| crystal | case | method | remark | result |
|---|---|---|---|---|
| solid Zn(C9H16NO)2 (C9H16NO has SMILES CCCCN=C(C)C=C(C)[O-]) | molecular crystal, SG P$\bar{1}$, 2 f.u./primitive cell | r2SCAN+rVV10//rev-vdW-DF2 | the same calculation in rev-vdW-DF2 missed its lab check on differences between like compounds; melting and decomposition are ignored | log10 of the vapor pressure in Pa at 25 °C -6.7; log10 of the vapor pressure in Pa at 125 °C -0.2; log10 of the vapor pressure in Pa at 175 °C 2.0; log10 of the vapor pressure in Pa at 225 °C 3.7; T$_{subl}$ at p$_{sat}$ = 1 Torr 452 K |
| solid Zr(C7H7)(C5H5) (C7H7 has SMILES C1=CC=C[CH-]C=C1) | molecular crystal, space group Pnma, 4 formula units per primitive cell | r2SCAN+rVV10//rev-vdW-DF2 | the same calculation in rev-vdW-DF2 missed its lab check on differences between like compounds; melting and decomposition are ignored; a very soft mode may overstate the entropy and pressure | log10 of the vapor pressure in Pa at 25 °C -3.6; log10 of the vapor pressure in Pa at 75 °C -0.9; log10 of the vapor pressure in Pa at 125 °C 1.1; log10 of the vapor pressure in Pa at 175 °C 2.6; T$_{subl}$ at p$_{sat}$ = 1 Torr 431 K |
| crystalline Mn(C$_{5}$H$_{5}$)(CO)$_{3}$ | molecular crystal, SG P21/c, 4 f.u./primitive cell | rev-vdW-DF2 | this method missed its lab check on differences between like compounds; melting and decomposition are ignored; this method overstates metal-organics' vapor pressures, on average over tenfold; a very soft mode may overstate the entropy and pressure; this functional's sublimation energies depend on the pseudopotentials | log10 of the vapor pressure in Pa at 0 °C 0.3; log10 of the vapor pressure in Pa at 25 °C 1.5; log10 of the vapor pressure in Pa at 50 °C 2.5; log10 of the vapor pressure in Pa at 100 °C 4.2; T$_{subl}$ at p$_{sat}$ = 1 Torr 312 K |
| solid Cd(Me)2 | molecular crystal, space group P21/c, 4 formula units per primitive cell | PBE0-D4//rev-vdW-DF2 | the same calculation in rev-vdW-DF2 missed its lab check on differences between like compounds; melting and decomposition are ignored; this method overstates metal-organics' vapor pressures, on average over tenfold | log10 of the vapor pressure in Pa at -100 °C -1.9; log10 of the vapor pressure in Pa at -50 °C 1.5; log10 of the vapor pressure in Pa at 0 °C 3.6; log10 of the vapor pressure in Pa at 25 °C 4.4; T$_{subl}$ at p$_{sat}$ = 1 Torr 236 K |
| solid Cu2(iPr-guan)2 | molecular crystal, space group C2221, 2 formula units per primitive cell | r2SCAN+rVV10//rev-vdW-DF2 | the same calculation in rev-vdW-DF2 missed its lab check on differences between like compounds; melting and decomposition are ignored | log10 of the vapor pressure in Pa at 25 °C -5.7; log10 of the vapor pressure in Pa at 100 °C -1.1; log10 of the vapor pressure in Pa at 150 °C 1.1; log10 of the vapor pressure in Pa at 200 °C 2.8; T$_{subl}$ at p$_{sat}$ = 1 Torr 452 K |
| solid Mo(C4H6)3 (C4H6 has SMILES C=CC=C) | crystalline molecular solid, P63/m, 2 formula units per primitive unit cell, crystallographic disorder removed in the model | rev-vdW-DF2 | this method missed its lab check on differences between like compounds; melting and decomposition are ignored; this method overstates metal-organics' vapor pressures, on average over tenfold; this functional's sublimation energies depend on the pseudopotentials | log10 of the vapor pressure in Pa at 25 °C -1.6; log10 of the vapor pressure in Pa at 75 °C 0.7; log10 of the vapor pressure in Pa at 125 °C 2.4; log10 of the vapor pressure in Pa at 175 °C 3.7; T$_{subl}$ at p$_{sat}$ = 1 Torr 390 K |
| crystalline Ru(C$_{6}$H$_{4}$F$_{3}$S)(C$_{5}$H$_{5}$) | molecular crystal, SG P$\bar{1}$, 2 f.u./primitive cell | PBE0-D4//rev-vdW-DF2 | the same calculation in rev-vdW-DF2 missed its lab check on differences between like compounds; melting and decomposition are ignored; this method overstates metal-organics' vapor pressures, on average over tenfold | log10 of the vapor pressure in Pa at 25 °C 1.8; log10 of the vapor pressure in Pa at 75 °C 3.8; log10 of the vapor pressure in Pa at 125 °C 5.3; T$_{subl}$ at p$_{sat}$ = 1 Torr 305 K |
| solid Ru(tfac)2(CO)2 | crystalline molecular solid, P$\bar{1}$, 2 formula units per primitive unit cell, crystallographic disorder removed in the model | r2SCAN-D4//rev-vdW-DF2 | the same calculation in rev-vdW-DF2 missed its lab check on differences between like compounds; melting and decomposition are ignored; this method overstates metal-organics' vapor pressures, on average over tenfold | log10 of the vapor pressure in Pa at 0 °C -1.1; log10 of the vapor pressure in Pa at 25 °C 0.5; log10 of the vapor pressure in Pa at 50 °C 1.8; log10 of the vapor pressure in Pa at 100 °C 3.9; T$_{subl}$ at p$_{sat}$ = 1 Torr 330 K |
| solid Mo(C5H5)(CF3)(CO)3 (CF3 has SMILES F[C-](F)F) | molecular crystal, space group P1, 1 formula unit per primitive cell | r2SCAN-D4//rev-vdW-DF2 | the same calculation in rev-vdW-DF2 missed its lab check on differences between like compounds; melting and decomposition are ignored; this method overstates metal-organics' vapor pressures, on average over tenfold | log10 of the vapor pressure in Pa at 25 °C 0.7; log10 of the vapor pressure in Pa at 75 °C 2.8; log10 of the vapor pressure in Pa at 125 °C 4.4; T$_{subl}$ at p$_{sat}$ = 1 Torr 330 K |
| solid C2H10BN (SMILES [BH3-][NH+](C)C) | molecular crystal, SG P21/c, 4 f.u./primitive cell | rev-vdW-DF2 | this method missed its lab check on differences between like compounds; melting and decomposition are ignored; this functional's sublimation energies depend on the pseudopotentials | log10 of the vapor pressure in Pa at 25 °C 0.2; log10 of the vapor pressure in Pa at 75 °C 2.2; log10 of the vapor pressure in Pa at 125 °C 3.6; T$_{subl}$ at p$_{sat}$ = 1 Torr 346 K |
| solid Ti(C5H4SiMe3)(C7H7) (C5H4SiMe3 has SMILES C[Si](C)(C)c1cc[cH-]c1, C7H7 has SMILES C1=CC=C[CH-]C=C1) | molecular crystal, space group P21/c, Z = 4 in the primitive cell, hypothetical structure based on the Zr analogue | PBE0-D4//rev-vdW-DF2 | the same calculation in rev-vdW-DF2 missed its lab check on differences between like compounds; melting and decomposition are ignored; this method overstates metal-organics' vapor pressures, on average over tenfold | log10 of the vapor pressure in Pa at 25 °C 0.5; log10 of the vapor pressure in Pa at 75 °C 2.8; log10 of the vapor pressure in Pa at 125 °C 4.5; log10 of the vapor pressure in Pa at 175 °C 5.8; T$_{subl}$ at p$_{sat}$ = 1 Torr 332 K |
| solid Dy(iPr-guan)3 | molecular crystal, SG P$\bar{1}$, 2 f.u./primitive cell | r2SCAN-D4//rev-vdW-DF2 | the same calculation in rev-vdW-DF2 missed its lab check on differences between like compounds; melting and decomposition are ignored; this method overstates metal-organics' vapor pressures, on average over tenfold | log10 of the vapor pressure in Pa at 25 °C -4.0; log10 of the vapor pressure in Pa at 150 °C 2.6; log10 of the vapor pressure in Pa at 200 °C 4.3; log10 of the vapor pressure in Pa at 250 °C 5.6; T$_{subl}$ at p$_{sat}$ = 1 Torr 410 K |
| crystalline MoF$_{6}$ | 4 formula units per primitive unit cell of the Pnma molecular crystal | rev-vdW-DF2 | this method missed its lab check on differences between like compounds; melting and decomposition are ignored; the volume may be wrong, to judge by measurements; this functional's sublimation energies depend on the pseudopotentials | log10 of the vapor pressure in Pa at -175 °C -4.7; log10 of the vapor pressure in Pa at -125 °C 1.5; log10 of the vapor pressure in Pa at -75 °C 4.5; log10 of the vapor pressure in Pa at 25 °C 7.4; T$_{subl}$ at p$_{sat}$ = 1 Torr 157 K |
| solid Al2(C2H7N2)2(Me)4 (C2H7N2 has SMILES CN(C)[NH-]) | molecular crystal, space group P-1, 1 formula unit per primitive cell, hypothetical packing copied from the Ga analogue | r2SCAN-D4//rev-vdW-DF2 | the same calculation in rev-vdW-DF2 missed its lab check on differences between like compounds; melting and decomposition are ignored; this method overstates metal-organics' vapor pressures, on average over tenfold; a very soft mode may overstate the entropy and pressure | log10 of the vapor pressure in Pa at 25 °C 1.1; log10 of the vapor pressure in Pa at 75 °C 3.4; log10 of the vapor pressure in Pa at 125 °C 5.2; T$_{subl}$ at p$_{sat}$ = 1 Torr 318 K |
| crystalline Fe$_{2}$(CO)$_{6}$(S$_{2}$) | molecular crystal, SG P$\bar{1}$, 2 f.u./primitive cell | r2SCAN+rVV10//rev-vdW-DF2 | the same calculation in rev-vdW-DF2 missed its lab check on differences between like compounds; melting and decomposition are ignored | log10 of the vapor pressure in Pa at -25 °C -3.4; log10 of the vapor pressure in Pa at 25 °C -0.1; log10 of the vapor pressure in Pa at 75 °C 2.3; T$_{subl}$ at p$_{sat}$ = 1 Torr 345 K |
| solid Mo(C2HF2N)(CO)5 (C2HF2N has SMILES [C-]#[N+]C(F)F) | molecular crystal, space group P$\bar{1}$, Z = 2 in the primitive cell, hypothetical structure based on the Cr analogue | rev-vdW-DF2 | this method missed its lab check on differences between like compounds; melting and decomposition are ignored; this method overstates metal-organics' vapor pressures, on average over tenfold; a very soft mode may overstate the entropy and pressure; this functional's sublimation energies depend on the pseudopotentials | log10 of the vapor pressure in Pa at -75 °C -3.1; log10 of the vapor pressure in Pa at -25 °C 1.5; log10 of the vapor pressure in Pa at 25 °C 4.4; T$_{subl}$ at p$_{sat}$ = 1 Torr 258 K |
| solid Zr(C7H7)2Cl2 (C7H7 has SMILES C=Cc1cc[cH-]c1) | molecular crystal, SG C2/c, 2 f.u./primitive cell | rev-vdW-DF2 | this method missed its lab check on differences between like compounds; melting and decomposition are ignored; this method overstates metal-organics' vapor pressures, on average over tenfold; this functional's sublimation energies depend on the pseudopotentials | log10 of the vapor pressure in Pa at 25 °C -5.8; log10 of the vapor pressure in Pa at 125 °C -0.1; log10 of the vapor pressure in Pa at 175 °C 1.8; log10 of the vapor pressure in Pa at 225 °C 3.3; T$_{subl}$ at p$_{sat}$ = 1 Torr 458 K |
| solid Ni(C7H14NS2)2 (C7H14NS2 has SMILES CCCCN(CC)C(=S)[S-]) | molecular crystal, space group P21/c, 2 formula units per primitive cell | rev-vdW-DF2 | this method missed its lab check on differences between like compounds; melting and decomposition are ignored; this method overstates metal-organics' vapor pressures, on average over tenfold; a very soft mode may overstate the entropy and pressure; this functional's sublimation energies depend on the pseudopotentials | log10 of the vapor pressure in Pa at 25 °C -12.3; log10 of the vapor pressure in Pa at 200 °C 0.0; log10 of the vapor pressure in Pa at 250 °C 2.0; log10 of the vapor pressure in Pa at 300 °C 3.6; T$_{subl}$ at p$_{sat}$ = 1 Torr 527 K |
| solid Hf(C11H19O2)4 (C11H19O2 has SMILES CC(C)C(=O)C=C([O-])CC(C)(C)C) | molecular crystal, SG C2/c, 2 f.u./primitive cell | rev-vdW-DF2 | this method missed its lab check on differences between like compounds; melting and decomposition are ignored; this method overstates metal-organics' vapor pressures, on average over tenfold; a very soft mode may overstate the entropy and pressure; this functional's sublimation energies depend on the pseudopotentials | log10 of the vapor pressure in Pa at 25 °C -12.9; log10 of the vapor pressure in Pa at 200 °C 0.0; log10 of the vapor pressure in Pa at 250 °C 2.1; log10 of the vapor pressure in Pa at 300 °C 3.8; T$_{subl}$ at p$_{sat}$ = 1 Torr 525 K |
| crystalline Au(PF$_{3}$)Cl | 4 formula units per primitive unit cell of the Pnma molecular crystal | rev-vdW-DF2 | this method missed its lab check on differences between like compounds; melting and decomposition are ignored; this functional's sublimation energies depend on the pseudopotentials | log10 of the vapor pressure in Pa at 0 °C 0.1; log10 of the vapor pressure in Pa at 25 °C 1.3; log10 of the vapor pressure in Pa at 50 °C 2.3; log10 of the vapor pressure in Pa at 100 °C 3.9; T$_{subl}$ at p$_{sat}$ = 1 Torr 318 K |
| solid Ga(iPr-amd)3 | molecular crystal, space group R3, 1 formula unit per primitive cell, hypothetical packing copied from the In analogue, an ordered model of a disordered crystal | r2SCAN-D4//rev-vdW-DF2 | the same calculation in rev-vdW-DF2 missed its lab check on differences between like compounds; melting and decomposition are ignored; this method overstates metal-organics' vapor pressures, on average over tenfold | log10 of the vapor pressure in Pa at 25 °C -2.8; log10 of the vapor pressure in Pa at 125 °C 2.6; log10 of the vapor pressure in Pa at 175 °C 4.4; log10 of the vapor pressure in Pa at 225 °C 5.8; T$_{subl}$ at p$_{sat}$ = 1 Torr 387 K |
| crystalline Nb$_{2}$Cl$_{10}$ | molecular crystal, SG C2/m, 3 f.u./primitive cell | r2SCAN-D4//rev-vdW-DF2 | the same calculation in rev-vdW-DF2 missed its lab check on differences between like compounds; melting and decomposition are ignored | log10 of the vapor pressure in Pa at 0 °C 2.1; log10 of the vapor pressure in Pa at 25 °C 3.2; log10 of the vapor pressure in Pa at 50 °C 4.1; log10 of the vapor pressure in Pa at 100 °C 5.5; T$_{subl}$ at p$_{sat}$ = 1 Torr 273 K |
| solid C4H14N2Si2 (SMILES CN(C)N1[SiH2]CC[SiH2]1) | molecular crystal, space group P21/c, 4 formula units per primitive cell | rev-vdW-DF2 | this method missed its lab check on differences between like compounds; melting and decomposition are ignored; this functional's sublimation energies depend on the pseudopotentials | log10 of the vapor pressure in Pa at -50 °C -1.2; log10 of the vapor pressure in Pa at 0 °C 1.9; log10 of the vapor pressure in Pa at 25 °C 3.1; log10 of the vapor pressure in Pa at 50 °C 4.1; T$_{subl}$ at p$_{sat}$ = 1 Torr 277 K |
| solid Al(C2H6Te)Br3 (C2H6Te has SMILES C[Te]C) | molecular crystal, space group Pbcm, 4 formula units per primitive cell | rev-vdW-DF2 | this method missed its lab check on differences between like compounds; melting and decomposition are ignored; this method overstates metal-organics' vapor pressures, on average over tenfold; this functional's sublimation energies depend on the pseudopotentials | log10 of the vapor pressure in Pa at 25 °C -2.2; log10 of the vapor pressure in Pa at 75 °C 0.4; log10 of the vapor pressure in Pa at 125 °C 2.4; log10 of the vapor pressure in Pa at 175 °C 3.9; T$_{subl}$ at p$_{sat}$ = 1 Torr 391 K |